DFT results

In4MgO8Zn (space group F-43m); SevenNet-0+D3(BJ) (machine-learned potential) (remark: without LO-TO splitting); ω_max(Γ): 577 1/cm
Ga2AlAs3 (space group Imm2); PET-OMat-S (machine-learned potential) (remark: without LO-TO splitting); ω_max(Γ): 346 1/cm
SrCaMg4Bi4 (space group P2/m); SevenNet-l3i5 (machine-learned potential) (remark: without LO-TO splitting); ω_max(Γ): 214 1/cm
YMoSi (space group P4/nmm); SevenNet-0 (machine-learned potential) (remark: without LO-TO splitting); ω_max(Γ): 269 1/cm